Computed values

1. tetragonal (P42/nmc) ZrO2 with Y on 6.25% of the cation sites and W on 3.12% of the cation sites, stress-free, one quasi-random Zr29Y2WO64 cell: r2SCAN+rVV10 effective coordination number of Y 7.8, mean bond length at Y sites 2.310 Å, effective coordination number of Zr 6.7, mean bond length at Zr sites 2.156 Å, effective coordination number of W 4.2, mean bond length at W sites 1.831 Å
2. HfO2 + 6.25 at.% Y + 6.25 at.% Ta (cation basis), orthorhombic Pbca, antipolar, clamped to the polar phase's (001) plane at -2% biaxial strain, in its own lowest orientation, one quasi-random Hf28Y2Ta2O64 cell: r2SCAN+rVV10 effective coordination number of Y 6.8, mean bond length at Y sites 2.260 Å, effective coordination number of Hf 6.8, mean bond length at Hf sites 2.134 Å, effective coordination number of Ta 6.8, mean bond length at Ta sites 2.051 Å